Compound & Symmetry & System & Theory & Calculated direct band gap [eV] & Orientationally averaged effective hole mass (harmonic average) [m_e] \\
\hline
AgCuAl2S4 & I-42m & at 10 GPa & DFT-HSE06 & 3.072 & 0.598 \\